Simulation summary

When Si on O's site in amorphous Zr2Al2O7 (mean over sites, Fermi level at the valence band's top, against Si and O2 molecules) is calculated with r2SCAN (remark: the same calculation in HSE06 failed its lab check; a learned potential made the glass), the formation energy E^f[X^q] at q = +2 is 2.07 eV, the formation energy E^f[X^q] at q = +1 is 5.39 eV, the formation energy E^f[X^q] at q = 0 is 8.38 eV, the formation energy E^f[X^q] at q = -1 is 12.09 eV and the formation energy E^f[X^q] at q = -2 is 15.67 eV. We ran r2SCAN on As_{Si} in glassy Si40N40O20 (averaged over sites, EF = E_VBM, chemical potentials from black As and bulk Si) (remark: the same calculation in HSE06 failed its lab check in oxides; a learned potential made the glass) and found that its formation energy E^f[X^q] at q = +1 is 4.30 eV, its formation energy E^f[X^q] at q = 0 is 5.12 eV and its formation energy E^f[X^q] at q = -1 is 5.97 eV.